oxygen vacancy in amorphous In–Ga–O (In:Ga = 1:2) (independent structural model 6 with 180 atoms) was studied in r²SCAN (remark: a learned potential made the glass; not checked against measurements), where its mean energy over all O sites, relative to the most stable form found (charge +2, each only locally relaxed) equals 1.64 eV and its standard deviation of the energy over all O sites (charge +2, each only locally relaxed) equals 0.74 eV.
Within r2SCAN with semicore states, a Ga atom (bonded to 4 O at 1.82 to 1.86 Å) in amorphous InGaZnO4 (cooled at 270 K/ps) (defect-free, quenched sample 6) (remark: such values missed their lab check; a learned potential made the glass) is found to have a quadrupole coupling C_Q of ⁷¹Ga of 13.0 MHz.
Within PBE0-D3(BJ), the gas-phase reaction GaCl3(NH2Me) → GaCl3 + MeNH2 is found to have a Ga-N distance to the leaving ligand in the reactant of 2.046 Å, a total Wiberg-Mayer bond order to the leaving ligand of 0.45, a relaxed force constant of the bond that breaks of 134 N/m, a Bader charge on the leaving ligand in the reactant of 0.17 e and an electronic dissociation energy to unrelaxed fragments of 186 kJ/mol.
Within PBEsol on HSE06 geometries, a defect pair of interstitial hydrogen and a nitrogen vacancy in wurtzite GaN (charge +1, spin 1/2, about Cs symmetry, nucleus: Ga with 3 N at 1.91 to 1.95 Å, with the most spin, mean of 2 alike) (remark: this charge is never the stable one) is found to have a quadrupole coupling eQVzz/h of ⁶⁹Ga of 50.5 MHz and a net spin on the atom (in its Voronoi cell) of 0.200 electrons.
Within r2SCAN+rVV10//rev-vdW-DF2, the reaction SiH3SiHSiH3* → SiH3SiH* + SiH3* on Si-terminated C49-TiSi2(021) (axes a < c < b) (remark: not checked against measurements) is found to have a reaction energy (each species adsorbed separately) of -0.79 eV.
A freestanding 2.22 nm thick membrane with (111) surface orientation, made of Ir (space group Fm-3m) (10-layer slab at 300 K, current in the [10-1] direction) was studied in RPBE on rescaled r2SCAN geometries (remark: not checked against measurements), where its ballistic conductance per width (Fermi level shifted by -0.2 eV) equals 50.0 G₀/nm, its ballistic conductance per width (Fermi level shifted by -0.1 eV) equals 49.9 G₀/nm, its ballistic conductance per width (Fermi level shifted by +0.1 eV) equals 50.6 G₀/nm and its ballistic conductance per width (Fermi level shifted by +0.2 eV) equals 47.5 G₀/nm.
W(CH3NCH2)(N(CH3)2) adsorbed on the W(110) surface was studied in r2SCAN+rVV10//rev-vdW-DF2 (remark: the same calculation in rev-vdW-DF2 missed its lab check), where its formation energy (against W(s), CH4(g), NH3(g) and H2(g)) equals 1.73 eV.
O at the bcc Mo Σ3(110) twist grain boundary (one solute per 0.84 nm² of boundary area) was studied in RPBE (remark: the same calculation in r2SCAN missed its lab check), where its segregation energy from an interstitial site in bulk Mo (negative if bound) (most stable site) equals -1.27 eV.
the reaction HI* → H* + I* on Si-terminated tetragonal MoSi2(112) was studied in RPBE//rev-vdW-DF2, where its activation barrier from the adsorbed reactant equals 0.14 eV and its energy of the transition state relative to the gas-phase reactant equals 0.20 eV.
Within scalar-relativistic ωB97M-V, the nickel–antimony neutral-atom pair in isolation (b = 0 trajectory on the lowest electronic state found, as a function of relative translational energy) (remark: not checked against measurements) is found to have a distance of closest approach (at 1 eV) of 1.865 Å, a distance of closest approach (at 3 eV) of 1.765 Å, a distance of closest approach (at 10 eV) of 1.576 Å, a distance of closest approach (at 30 eV) of 1.355 Å, a distance of closest approach (at 100 eV) of 1.098 Å and a distance of closest approach (at 300 eV) of 0.865 Å.
Within ωB97M-V/C-PCM//B3LYP-D4, W–O bond cleavage in WO2(OH)-OWO2OH (a cluster model of WO3) by H3PO4 in aqueous solution (with 3 extra explicit water molecules and 1 M etchant, route where the new group first attaches to the metal) (remark: this method missed its lab check; rough, as its top isn't a saddle; the metal has fewer neighbors than in many solids, so may react far more easily than its film; the metal may hold too few waters; ωB97M-V's barriers on metals are below measured ones; forms with a further bridge, which can be much lower, were left out) is found to have a Gibbs energy barrier at 25 °C (largest rise from the reactants or any minimum reached first) of 70.7 kJ/mol and a log10 of the Eyring rate per bond in s⁻¹ (25 °C, 1 mol/L of etchant) of 0.4.
the aqueous equilibrium [Zn(C2H5O7P2)(H2O)4]⁻ ⇌ [Zn(C2H4O7P2)(H2O)3]²⁻ + H2O + H⁺ (ligand, in any protonation state: 1-hydroxyethane-1,1-diphosphonate) was studied in LC-ωPBE-D3(BJ)/SMD//B3LYP-D4 with no outer waters and a literature proton hydration energy (remark: the same calculation in ωB97M-V/SMD missed its lab check; the method's mean absolute error on like measurements is 4.1 log units), where its pKa at 25 °C equals 10.6.
Within r²SCAN, P42/nmc tetragonal Hf0.5Zr0.5O2:N (3.12% of anion sites) with charge-compensating V_O (1.56% of O sites) (film constrained in plane to the (001) net of the polar phase, biaxially strained by 0%, own lowest-energy orientation, alloy modeled by one Hf16Zr16O61N2 SQS) (remark: not checked against measurements; the tetragonal cell is distorted, and is tetragonal only on average) is found to have a shortest edge of the pseudocubic cell of 5.053 Å, a middle edge of the pseudocubic cell of 5.099 Å and a longest edge of the pseudocubic cell of 5.262 Å.
thermal ALD of IrSi on Si-terminated IrSi(011) (axes b < a < c) from Ir(EtCp)(cod), then Si2H6 (doses: 10 Pa for 2 s then 100 Pa for 10 s, with 5 s purges, cod: 1,5-cyclooctadiene) was studied in a mean-field microkinetic model on rev-vdW-DF2 (worse than guessing on published processes) (remark: this model missed its lab check; growth from the precursor alone may be false; the model has no sink for the precursor's carbon, so any that stays limits growth; no growth of IrSi, with solid SiC favoured; that may be false, as this functional puts deposition too far uphill), where its net Ir growth per cycle (100 °C) equals 0.00 atoms/nm², its net Si growth per cycle (100 °C) equals 0.00 atoms/nm², its net Ir growth per cycle (200 °C) equals 0.00 atoms/nm² and its net Si growth per cycle (200 °C) equals 0.00 atoms/nm².
the reaction Si2H6* → 2 SiH3* on Si-terminated Mo3Si(110) was studied in harmonic transition-state theory on r2SCAN+rVV10//rev-vdW-DF2 (remark: the same calculation in rev-vdW-DF2 missed its lab check on barriers; an adsorbate has partly split; an earlier saddle may be higher), where its log10 of the forward rate constant in s⁻¹ (200 °C) equals 11.2, its log10 of the forward rate constant in s⁻¹ (300 °C) equals 11.5 and its log10 of the forward rate constant in s⁻¹ (400 °C) equals 11.6.
Within ωB97M-V//ωB97X-D3(BJ), the gas-phase dissociation LiBr⁺ → Li + Br⁺ (remark: not checked against measurements) is found to have a dissociation energy at 0 K of 6.94 eV.
Within r²SCAN, Al substituting for Co at the coincidence interface of Si-terminated CoSi2(111) with Ru(0001) (1 solute per 0.86 nm², 7:13 surface unit cell match, twist angle 5.2°, Ru strain 2% and 2%) (remark: this method missed its lab check; an idealized interface, with no sites tried inside the Ru; the conductor would break within itself first) is found to have a Rice-Wang change in the work of separation per solute atom (negative if embrittling) (solute on the CoSi2 fracture surface) of 0.07 eV and a change in the work of separation per area (solute on the CoSi2 fracture surface) of 0.01 J/m².
Chlorine on the oxygen site in ceria (CeO2) (space group Fm-3m) was studied in DD-RSH-CAM (remark: this charge state isn't settled), where its distance from the Cl atom to its nearest neighbour, Ce (charge +1) equals 2.64 Å, its displacement of the Cl atom from the lattice site (charge +1) equals 0.00 Å, its distance from the Cl atom to its nearest neighbour, Ce (charge 0) equals 2.62 Å and its displacement of the Cl atom from the lattice site (charge 0) equals 0.08 Å.
Cu3AsS4 (space group P-43m) (r2SCAN-relaxed structure) was studied in PBEsol + Boltzmann transport with a constant relaxation time (remark: the same calculation in r2SCAN missed its lab check on Hall coefficients for a constant mean free path; the mean Hall coefficient's sign depends on the scattering that is assumed), where its ordinary weak-field Hall coefficient at 295 K (negative if electron-like) equals -1.68 ×10⁻¹⁰ m³/C.
Within HSE06 ΔSCF on r2SCAN geometries, an O atom (neighbours Zn at 1.89 Å (which has 3 O), Zn at 2.05 Å (5 O), Zn at 2.06 Å (4 O), Zn at 2.15 Å (4 O); 2.86 Å from the defect) at an O vacancy (charge 0; the missing O was bonded to 4 Zn; nearest metals Zn at 1.7 Å, Zn at 1.8 Å, Zn at 2.0 Å, Zn at 2.1 Å and Zn at 2.8 Å) in amorphous In-Ga-Zn oxide (In:Ga:Zn = 1:1:4) (remark: not checked against measurements; a learned potential made the glass) is found to have a core-level O 1s binding-energy shift (relative to its element's mean in the defect-free film) of 0.13 eV.
An O atom (bonded to 4 In; 3.75 Å from the defect) at interstitial H (charge +1; as a hydroxyl; nearest metals In at 2.5 Å, Ga at 2.6 Å, In at 2.7 Å, In at 2.7 Å and In at 2.8 Å) in amorphous In-Ga-Zn oxide (In:Ga:Zn = 3:1:1) was studied in r²SCAN (remark: not checked against measurements; a learned potential made the glass; without the cell's charged background, about 0.2 eV higher per unit of positive charge; with the core hole its sign may differ), where its initial-state O 1s binding-energy shift (relative to its element's mean in the defect-free film) equals 0.13 eV and its initial-state O 1s binding-energy shift (relative to the same atom without the defect) equals 0.10 eV.
CH3O(a) → CH3(a) + O(a) on the Cu(111) facet was studied in optB88-vdW//rev-vdW-DF2 (remark: not checked against measurements), where its reaction energy (each species adsorbed separately) equals 0.66 eV.
Within ωB97M-V/SMD//B3LYP-D4, the third transition state in the aqueous cleavage of the Si-O bond of Si(OH)3-OH by HF2⁻ with NH4⁺ (3 further explicit waters, etchant at 1 mol/L, its parts already together, associative path; at this point: Si-O breaks) is found to have a Si-O Wiberg bond order (bond to the leaving group) of 0.21, an intrinsic atomic orbital charge on the central Si of 1.94 e and an intrinsic atomic orbital charge on the leaving O of -0.74 e.
The reaction O-ZrCl3* + H2O → O-ZrCl2(OH)* + HCl (co-reactant's ligand exchange; following O-H* + ZrCl4 → O-ZrCl3* + HCl; the grafted Zr is bonded to one O and one OH of the surface) on hydroxylated α-cristobalite SiO2(101) with 4.9 single silanols per nm² (1.63 nm² supercell) was studied in transition-state theory on HSE06-D3(BJ)//r2SCAN+rVV10 (remark: r2SCAN+rVV10 missed its lab check on barriers; the products lie above the transition state), where its log10 of the rate constant of crossing the barrier in s⁻¹ (from the adsorbed state, 400 °C) equals 6.9.
Within scalar-relativistic LDA, the selenium–tungsten neutral-atom pair in isolation (lowest-energy spin-unrestricted solution found) (remark: unlike r2SCAN's) is found to have a net number of unpaired spins (0.4 Å apart) of 0.00, a net number of unpaired spins (1.3 Å apart) of 2, a net number of unpaired spins (1.4 Å apart) of 2, a net number of unpaired spins (1.5 Å apart) of 2, a net number of unpaired spins (1.6 Å apart) of 2 and a net number of unpaired spins (1.8 Å apart) of 2.
Within PW6B95-D3(BJ)//ωB97X-D3(BJ), the gas-phase insertion BCl3 + SiF2 → BCl2SiClF2 is found to have a reaction enthalpy at 298 K of -136.9 kJ/mol.
the gas-phase reaction In(NMe2)2(OiPr) → In(NMe2)(OiPr) + NMe2 was studied in ωB97M-V//PBE0-D3(BJ) (remark: not checked against measurements), where its bond dissociation enthalpy at 298 K equals 227.7 kJ/mol, its Gibbs energy of reaction at 298 K and 1 bar equals 172 kJ/mol, its Gibbs energy of reaction at 500 K and 1 bar equals 132 kJ/mol and its Gibbs energy of reaction at 700 K and 1 bar equals 92 kJ/mol.
Within harmonic transition-state theory on RPBE//rev-vdW-DF2, CHCHCCH2O(a) → CHCHCCHO(a) + H(a) on the Ru(10-15) facet is found to have a log10 of the forward rate constant in s⁻¹ (200 °C) of 9.8, a log10 of the forward rate constant in s⁻¹ (300 °C) of 10.5, a log10 of the forward rate constant in s⁻¹ (400 °C) of 11.0 and a log10 of the backward rate constant in s⁻¹ (300 °C, per site at unit coverages) of 5.4.
Ga on Ge's site in rutile GeO2 (space group P42/mnm) (in its lowest form at each charge) was studied in DD-r2SCAN (remark: not checked against measurements), where its transition level above valence band (0/-1) equals 0.87 eV, its pressure coefficient of the transition level's height above the valence band (0/-1) equals -6 meV/GPa and its pressure coefficient of the transition level's depth below the conduction band (0/-1) equals 58 meV/GPa.
the aqueous conversion of [TiO(H2PO4)2(H2O)3] (distorted octahedral, singlet, ligand bound by 2 phosphoryl O, protonated at phosphoryl O ×4) to [Ti(HPO4)(H2PO4)(OH)(H2O)2] (octahedral, singlet, ligand bound by 3 phosphoryl O, protonated at phosphoryl O ×3) (balanced by liquid water; ligand, in any protonation state: phosphate) was studied in r2SCAN-D4/SMD//B3LYP-D4 with no outer waters (remark: not checked against measurements), where its standard Gibbs energy change at 25 °C equals 9.3 kJ/mol.
perovskite SrTiO3 with 1 In substituting for Ti and 1 H interstitial per 4 formula units (most stable configuration found, fully relaxed, P1 symmetry, pseudocubic a ≤ b ≤ c) was studied in LDA (remark: the same calculation in r2SCAN+rVV10 missed its lab check; the cell is polar, so this may be a frozen ferroelectric's response; omits the quantum motion that keeps real SrTiO3 non-polar), where its soft-mode frequency along a equals 100 cm-1, its soft-mode frequency along b equals 88 cm-1, its soft-mode frequency along c equals 271 cm-1, its soft-mode share of the ionic permittivity along a equals 0.16, its soft-mode share of the ionic permittivity along b equals 0.26 and its soft-mode share of the ionic permittivity along c equals 0.46.
A defect pair of a native carbon interstitial and boron on the silicon site in 4H-SiC (4H polytype, charge 0, spin 1/2, on the hexagonal site of Si, about Cs symmetry, nucleus: B with 3 C at 1.46 to 1.58 Å, part of the defect, 1.46 Å from the atom with the most spin) was studied in PBEsol on HSE06 geometries, where its isotropic ¹¹B hyperfine coupling a equals -17.2 MHz, its axial ¹¹B hyperfine coupling b (A∥ = a + 2b) equals -1.61 MHz, its quadrupole coupling eQVzz/h of ¹¹B equals 4.98 MHz and its net spin on the atom (in its Voronoi cell) equals 0.000 electrons.